rock-salt caesium fluoride in Fm-3m; GW (G0W0 from PBE); calculated band gap 8.32 eV; vs experiment: band gap = 10.0 eV
SnMgO₂ in P2₁/m, -1.5% biaxial strain in the (001) plane; DFT-PBEsol; calculated band gap 1.61 eV
tantalum(IV) selenide in C2/m; optB88-vdW; calculated band gap 0.00 eV; vs experiment: TaSe2 (2H, P63/mmc): band gap = 0 eV (a metal, no gap)
ScTaCl₈ in P2, +2% biaxial strain in the (001) plane; hybrid DFT (HSE06); calculated band gap 3.15 eV
Hf₂NbO₆ in P-3m1, -3% biaxial strain in the (0001) plane; DFT (r2SCAN); calculated band gap 0.00 eV
V₃AgZn₈ in P4/mmm; DFT-PBE (remark: doubtful); calculated band gap 0.00 eV
ScSbSe₂Te in R3m; hybrid DFT (HSE06); calculated band gap 0.74 eV
titanium monoarsenide in P6₃/mmc, -1.5% uniaxial strain along [1-100], other dimensions held; DFT (LDA); calculated band gap 0.00 eV